PBEsol + a Boltzmann size-effect model gives ScGe$_{2}$ in #63 (orientation-averaged, single crystal, diffuse surface scattering (p = 0)) (remark: not checked against measurements; its bulk resistivity comes from a calculation that missed its lab check) a square-wire resistivity at 295 K and 5 nm linewidth of 43.5 micro-ohm cm, a square-wire resistivity at 295 K and 10 nm linewidth of 30.1 micro-ohm cm, a square-wire resistivity at 295 K and 20 nm linewidth of 23.3 micro-ohm cm and a square-wire resistivity at 295 K and 50 nm linewidth of 19.5 micro-ohm cm.
r²SCAN + a Boltzmann size-effect model gives LiBi in P4/mmm ((111) top surface, current in that plane and perpendicular to [1-10], single crystal with fully diffuse surfaces) (remark: not checked against measurements; its bulk resistivity comes from a calculation that missed its lab check) a square-wire resistivity at 295 K and 5 nm linewidth of 46.1 micro-ohm cm, a square-wire resistivity at 295 K and 10 nm linewidth of 32.9 micro-ohm cm and a square-wire resistivity at 295 K and 20 nm linewidth of 26.0 micro-ohm cm.
r²SCAN + SOC + a Boltzmann size-effect model gives B19 MoIr in Pmma (averaged over orientations, single crystal with fully diffuse surfaces) (remark: not checked against measurements; its bulk resistivity comes from a calculation that missed its lab check; the phonons aren't converged) a square-wire resistivity at 295 K and 5 nm linewidth of 28.8 micro-ohm cm, a square-wire resistivity at 295 K and 10 nm linewidth of 21.0 micro-ohm cm, a square-wire resistivity at 295 K and 20 nm linewidth of 17.0 micro-ohm cm and a square-wire resistivity at 295 K and 50 nm linewidth of 14.8 micro-ohm cm.
r²SCAN + a Boltzmann size-effect model gives B19 IrW (J ∥ [001] on (110), single crystal, Fuchs-Sondheimer-type diffuse surfaces with p = 0) (remark: not checked against measurements; its bulk resistivity comes from a calculation that missed its lab check) a square-wire resistivity at 295 K and 5 nm linewidth of 30.3 micro-ohm cm, a square-wire resistivity at 295 K and 10 nm linewidth of 20.6 micro-ohm cm and a square-wire resistivity at 295 K and 20 nm linewidth of 15.8 micro-ohm cm.
r²SCAN + a Boltzmann size-effect model gives Al (J ∥ [110] on (001), single crystal, Fuchs-Sondheimer-type diffuse surfaces with p = 0) (remark: not checked against measurements) a square-wire resistivity at 295 K and 5 nm linewidth of 13.1 micro-ohm cm, a square-wire resistivity at 295 K and 10 nm linewidth of 7.59 micro-ohm cm and a square-wire resistivity at 295 K and 20 nm linewidth of 4.80 micro-ohm cm.
r²SCAN + a Boltzmann size-effect model predicts that β′-ZnAg (J ⟂ [10$\bar{1}$] within the (111) surface plane, single crystal, Fuchs-Sondheimer-type diffuse surfaces with p = 0) (remark: not checked against measurements; its bulk resistivity comes from a calculation that missed its lab check) has a square-wire resistivity at 295 K and 5 nm linewidth of 20.1 micro-ohm cm, a square-wire resistivity at 295 K and 10 nm linewidth of 12.8 micro-ohm cm and a square-wire resistivity at 295 K and 20 nm linewidth of 9.05 micro-ohm cm.
r²SCAN + a Boltzmann size-effect model gives Pd$_{2}$Ta in #71 (J ∥ [100] on (001), single crystal, Fuchs-Sondheimer-type diffuse surfaces with p = 0) (remark: not checked against measurements; its bulk resistivity comes from a calculation that missed its lab check) a square-wire resistivity at 295 K and 5 nm linewidth of 26.9 micro-ohm cm, a square-wire resistivity at 295 K and 10 nm linewidth of 19.9 micro-ohm cm and a square-wire resistivity at 295 K and 20 nm linewidth of 16.3 micro-ohm cm.
r²SCAN + a Boltzmann size-effect model gives Pd$_{2}$LaSi$_{2}$ in #139 (J ⟂ [1$\bar{1}$1] within the (110) surface plane, single crystal, Fuchs-Sondheimer-type diffuse surfaces with p = 0) (remark: not checked against measurements; its bulk resistivity comes from a calculation that missed its lab check) a square-wire resistivity at 295 K and 5 nm linewidth of 50.6 micro-ohm cm, a square-wire resistivity at 295 K and 10 nm linewidth of 35.5 micro-ohm cm and a square-wire resistivity at 295 K and 20 nm linewidth of 28.0 micro-ohm cm.
r²SCAN + a Boltzmann size-effect model gives Rh$_{3}$Y$_{2}$Ge in #166 (J ⟂ [01$\bar{1}$$\bar{1}$] within the (10$\bar{1}$1) surface plane, single crystal, Fuchs-Sondheimer-type diffuse surfaces with p = 0) (remark: not checked against measurements; its bulk resistivity comes from a calculation that missed its lab check) a square-wire resistivity at 295 K and 5 nm linewidth of 73.8 micro-ohm cm, a square-wire resistivity at 295 K and 10 nm linewidth of 53.1 micro-ohm cm and a square-wire resistivity at 295 K and 20 nm linewidth of 43.0 micro-ohm cm.
r²SCAN + a Boltzmann size-effect model gives CrB-type AlHf (J ⟂ [10$\bar{1}$] within the (111) surface plane, single crystal, Fuchs-Sondheimer-type diffuse surfaces with p = 0) (remark: not checked against measurements; its bulk resistivity comes from a calculation that missed its lab check) a square-wire resistivity at 295 K and 5 nm linewidth of 88.7 micro-ohm cm, a square-wire resistivity at 295 K and 10 nm linewidth of 64.9 micro-ohm cm and a square-wire resistivity at 295 K and 20 nm linewidth of 53.2 micro-ohm cm.
r²SCAN + a Boltzmann size-effect model predicts that Ni$_{2}$YGe$_{2}$ in #139 (J ⟂ [100] within the (001) surface plane, single crystal, Fuchs-Sondheimer-type diffuse surfaces with p = 0) (remark: not checked against measurements; its bulk resistivity comes from a calculation that missed its lab check) has a square-wire resistivity at 295 K and 5 nm linewidth of 57.7 micro-ohm cm, a square-wire resistivity at 295 K and 10 nm linewidth of 43.5 micro-ohm cm and a square-wire resistivity at 295 K and 20 nm linewidth of 36.1 micro-ohm cm.
r²SCAN + a Boltzmann size-effect model gives CrB-type ZrAl in Cmcm ((111) top surface, current in that plane and perpendicular to [10-1], single crystal with fully diffuse surfaces) (remark: not checked against measurements; its bulk resistivity comes from a calculation that missed its lab check) a square-wire resistivity at 295 K and 5 nm linewidth of 98.0 micro-ohm cm, a square-wire resistivity at 295 K and 10 nm linewidth of 72.2 micro-ohm cm and a square-wire resistivity at 295 K and 20 nm linewidth of 59.8 micro-ohm cm.
r²SCAN + a Boltzmann size-effect model gives antifluorite Rh$_{2}$As (J ∥ [110] on (001), single crystal, Fuchs-Sondheimer-type diffuse surfaces with p = 0) (remark: not checked against measurements; its bulk resistivity comes from a calculation that missed its lab check) a square-wire resistivity at 295 K and 5 nm linewidth of 25.9 micro-ohm cm, a square-wire resistivity at 295 K and 10 nm linewidth of 15.0 micro-ohm cm and a square-wire resistivity at 295 K and 20 nm linewidth of 9.54 micro-ohm cm.
r²SCAN + a Boltzmann size-effect model predicts that L10 GaTi (J ∥ [100] on (001), single crystal, Fuchs-Sondheimer-type diffuse surfaces with p = 0) (remark: not checked against measurements; its bulk resistivity comes from a calculation that missed its lab check) has a square-wire resistivity at 295 K and 5 nm linewidth of 21.3 micro-ohm cm, a square-wire resistivity at 295 K and 10 nm linewidth of 16.7 micro-ohm cm and a square-wire resistivity at 295 K and 20 nm linewidth of 14.3 micro-ohm cm.
r²SCAN + a Boltzmann size-effect model predicts that CrB-type NiB (J ∥ [1$\bar{1}$0] on (111), single crystal, Fuchs-Sondheimer-type diffuse surfaces with p = 0) (remark: not checked against measurements; its bulk resistivity comes from a calculation that missed its lab check) has a square-wire resistivity at 295 K and 5 nm linewidth of 37.2 micro-ohm cm, a square-wire resistivity at 295 K and 10 nm linewidth of 23.0 micro-ohm cm and a square-wire resistivity at 295 K and 20 nm linewidth of 16.1 micro-ohm cm.
PBEsol + a Boltzmann size-effect model predicts that CrB-type MoB (orientation-averaged, single crystal, diffuse surface scattering (p = 0)) (remark: not checked against measurements; its bulk resistivity comes from a calculation that missed its lab check) has a square-wire resistivity at 295 K and 5 nm linewidth of 27.3 micro-ohm cm, a square-wire resistivity at 295 K and 10 nm linewidth of 19.8 micro-ohm cm, a square-wire resistivity at 295 K and 20 nm linewidth of 16.0 micro-ohm cm and a square-wire resistivity at 295 K and 50 nm linewidth of 13.8 micro-ohm cm.
r²SCAN + a Boltzmann size-effect model gives AlAu in #11 (J ∥ [010] on (101), single crystal, Fuchs-Sondheimer-type diffuse surfaces with p = 0) (remark: not checked against measurements; its bulk resistivity comes from a calculation that missed its lab check) a square-wire resistivity at 295 K and 5 nm linewidth of 37.7 micro-ohm cm, a square-wire resistivity at 295 K and 10 nm linewidth of 26.0 micro-ohm cm and a square-wire resistivity at 295 K and 20 nm linewidth of 20.1 micro-ohm cm.
r²SCAN + a Boltzmann size-effect model predicts that Li2PtGa in F-43m ((110) top surface, current along [1-10], single crystal with fully diffuse surfaces) (remark: not checked against measurements; its bulk resistivity comes from a calculation that missed its lab check) has a square-wire resistivity at 295 K and 5 nm linewidth of 24.6 micro-ohm cm, a square-wire resistivity at 295 K and 10 nm linewidth of 16.5 micro-ohm cm and a square-wire resistivity at 295 K and 20 nm linewidth of 12.4 micro-ohm cm.
r²SCAN + a Boltzmann size-effect model gives OsAl in Pm-3m ((110) top surface, current in that plane and perpendicular to [001], single crystal with fully diffuse surfaces) (remark: not checked against measurements; its bulk resistivity comes from a calculation that missed its lab check) a square-wire resistivity at 295 K and 5 nm linewidth of 17.7 micro-ohm cm, a square-wire resistivity at 295 K and 10 nm linewidth of 12.1 micro-ohm cm and a square-wire resistivity at 295 K and 20 nm linewidth of 9.13 micro-ohm cm.
r²SCAN + a Boltzmann size-effect model gives AlAg$_{2}$Li in #225 (J ∥ [1$\bar{1}$0] on (110), single crystal, Fuchs-Sondheimer-type diffuse surfaces with p = 0) (remark: not checked against measurements; its bulk resistivity comes from a calculation that missed its lab check) a square-wire resistivity at 295 K and 5 nm linewidth of 23.2 micro-ohm cm, a square-wire resistivity at 295 K and 10 nm linewidth of 13.8 micro-ohm cm and a square-wire resistivity at 295 K and 20 nm linewidth of 9.09 micro-ohm cm.
r²SCAN + a Boltzmann size-effect model gives CrB-type TaB (J ⟂ [100] within the (001) surface plane, single crystal, Fuchs-Sondheimer-type diffuse surfaces with p = 0) (remark: not checked against measurements; its bulk resistivity comes from a calculation that missed its lab check) a square-wire resistivity at 295 K and 5 nm linewidth of 30.1 micro-ohm cm, a square-wire resistivity at 295 K and 10 nm linewidth of 19.4 micro-ohm cm and a square-wire resistivity at 295 K and 20 nm linewidth of 13.8 micro-ohm cm.
r²SCAN + a Boltzmann size-effect model gives TiAl3-type Ga$_{3}$Hf (J ∥ [1$\bar{1}$0] on (111), single crystal, Fuchs-Sondheimer-type diffuse surfaces with p = 0) (remark: not checked against measurements; its bulk resistivity comes from a calculation that missed its lab check) a square-wire resistivity at 295 K and 5 nm linewidth of 28.6 micro-ohm cm, a square-wire resistivity at 295 K and 10 nm linewidth of 20.0 micro-ohm cm and a square-wire resistivity at 295 K and 20 nm linewidth of 15.5 micro-ohm cm.
r²SCAN + a Boltzmann size-effect model predicts that Os$_{2}$LuSi$_{2}$ in #139 (J ∥ [1$\bar{1}$1] on (110), single crystal, Fuchs-Sondheimer-type diffuse surfaces with p = 0) (remark: not checked against measurements; its bulk resistivity comes from a calculation that missed its lab check) has a square-wire resistivity at 295 K and 5 nm linewidth of 38.5 micro-ohm cm, a square-wire resistivity at 295 K and 10 nm linewidth of 28.3 micro-ohm cm and a square-wire resistivity at 295 K and 20 nm linewidth of 23.2 micro-ohm cm.
r²SCAN + a Boltzmann size-effect model gives ReBe2 in P63/mmc ((10-11) top surface, current in that plane and perpendicular to [-12-10], single crystal with fully diffuse surfaces) (remark: not checked against measurements; its bulk resistivity comes from a calculation that missed its lab check) a square-wire resistivity at 295 K and 5 nm linewidth of 27.6 micro-ohm cm, a square-wire resistivity at 295 K and 10 nm linewidth of 20.1 micro-ohm cm and a square-wire resistivity at 295 K and 20 nm linewidth of 16.3 micro-ohm cm.